DFT results

| Compound | Space group | Method | Calculated energy band gap [eV] |
|---|---|---|---|
| CoCuAl2 | P4/mmm | r2SCAN | 0.00 |
| orthorhombic Ir2 S3 Te1 | Pnma, No. 62 | HSE06 | 1.26 |
| Tl3InTiGeO10 | Pmn21 | HSE06 | 2.07 |
| sulvanite-type Cu₃NbS₄ | - | r2SCAN+rVV10 | 1.80 |
| cubic Po1 Ra1 | Fm3̄m, No. 225 | HSE06 | 2.21 |
| orthorhombic Ca7 Mg2 Se5 Te4 | Imm2, No. 44 | an optimally tuned hybrid with spin-orbit coupling | 2.90 |
| Y16Ni15ThO56 | R-3m | r2SCAN+U | 0.72 |
| monoclinic Cu12 Se24 Si6 Sr5 Zr1 | C2, No. 5 | r2SCANh | 1.03 |
| trigonal Al1 C2 Pa1 | P3m1, No. 156 | HSE06 | 1.41 |
| tetragonal Cd1 Mg1 S4 Si1 | I4̄, No. 82 | GW (G₀W₀@r2SCAN) | 4.26 |
| AgAlSiSe4 | I-4 | HSE06 | 3.15 |
| orthorhombic Ac3 N1 Sb2 | Pnma, No. 62 | HSE06 | 0.55 |
| orthorhombic Ag1 Al2 Cd1 Li1 S5 | C222, No. 21 | HSE06 | 3.33 |
| monoclinic Cu2 Ge1 Mg1 O4 | P2/m, No. 10 | HSE06 | 2.46 |
| monoclinic Cs1 Sc3 Te5 | P2₁/m, No. 11 | G0W0 with spin-orbit coupling | 1.20 |
| monoclinic Cs3 H6 Lu1 | C2/m, No. 12 | HSE06 | 3.80 |